DFT results

crystal; system; theory; remark; result
Al(acac)Cl adsorbed on Al-terminated RuAl(100); acac: acetylacetonate; RPBE//rev-vdW-DF2; the same calculation in rev-vdW-DF2 missed its lab check; formation energy (against Al(s), CH4(g), H2O(g), HCl(g) and H2(g)) 2.63 eV
interstitial O2 in low-density a-InGaZnO4 (5.24 g/cm³); at a site beside a void where it rests at charge 0 as a triplet O2 molecule, with O bonded to no metal, and O bonded to no metal, Fermi level at the conduction band minimum, against O2 gas; HSE06; "a learned potential made the glass; not checked against measurements, and a related check on crystals missed; without dispersion; one site in one model"; "formation energy (charge 0) 0.02 eV; formation energy (charge -1) 0.29 eV; formation energy (charge -2) -0.39 eV"
an O vacancy near the interface of SiO2 on Si(110); 3.4 Å into the amorphous SiO2 from interface 2, at a site bonded to 2 Si, Fermi level at the VBM of Si, against O2 molecules; r²SCAN; "one site in one model; probably a metastable form; not checked against measurements"; formation energy (charge +1) 6.67 eV
one absorbed water molecule (undissociated or split into a hydroxyl pair) in an amorphous oxide with cation ratio In:Ga:Zn = 1:4:1; at a site beside a void where it rests at charge 0 as two hydroxyls, with O bonded to Ga at 1.97 Å, In at 2.19 Å, and O bonded to Ga at 1.97 Å, Ga at 2.04 Å, Zn at 2.44 Å, Fermi level at the conduction band minimum, against water vapour; HSE06 (relaxed in HSE06); "a learned potential made the glass; not checked against measurements, and a related check on crystals missed; without dispersion; one site in one model; includes a lasting rearrangement of the glass"; formation energy (charge 0) -0.53 eV
SiSiSi adsorbed on Rh(111); -; rev-vdW-DF2; "this method missed its lab check; an adsorbate's atoms are at most weakly bonded to each other"; formation energy (against SiH4(g) and H2(g)) -4.25 eV
atomic hydrogen adsorbed on the Si-terminated (111) surface of CoSi2 with 6.3 preadsorbed CH2CHCH2 per nm²; 1.12 nm² cell; optB88-vdW//rev-vdW-DF2; "the same calculation in rev-vdW-DF2 missed its lab check on clean surfaces; the surface itself rearranges; the search may have missed a lower arrangement of the layer"; "formation energy (against H2(g)) -0.13 eV; change in adsorption energy from the clean surface (positive if weaker) 0.18 eV"
CF adsorbed on Ir(111); -; r²SCAN+rVV10//rev-vdW-DF2; the same calculation in rev-vdW-DF2 missed its lab check; formation energy (against CH4(g), HF(g) and H2(g)) 1.06 eV
CH3CHCH adsorbed on Mo(321); -; optB88-vdW//rev-vdW-DF2; "the same calculation in rev-vdW-DF2 missed its lab check; some starts fell apart, so it may be short-lived"; formation energy (against CH4(g) and H2(g)) 1.52 eV
CHCHCHCH adsorbed on Si-terminated hexagonal MoSi2(10-11); -; r²SCAN+rVV10//rev-vdW-DF2; the same calculation in rev-vdW-DF2 missed its lab check; formation energy (against CH4(g) and H2(g)) 4.15 eV
F occupying the oxygen site in a-Ga2O3; at an O site originally bonded to Ga at 1.83 Å, Ga at 1.90 Å, Ga at 1.93 Å, Fermi level at the conduction band minimum, against ½F2 and ½O2; HSE06 (relaxed in HSE06); "a learned potential made the glass; not checked against measurements; one site in one model"; formation energy (charge +1) 0.67 eV
CCHCHCHC adsorbed on (110)-oriented, Al/Ni-terminated NiAl after prior adsorption of 8.5 O atoms per nm²; 0.94 nm² cell; rev-vdW-DF2; "this method missed its lab check on clean surfaces; the layer rearranges into a higher form than its reference, and a lower one may exist"; "formation energy (against CH4(g) and H2(g)) 6.96 eV; change in adsorption energy from the clean surface (positive if weaker) 0.61 eV"
Ta((CH3)3CN)(HN(CH3)2)(N(CH3)2)2N adsorbed on N-terminated ε-TaN(10-11); -; rev-vdW-DF2; this method missed its lab check; formation energy (against Ta(s), CH4(g), NH3(g) and H2(g)) 2.80 eV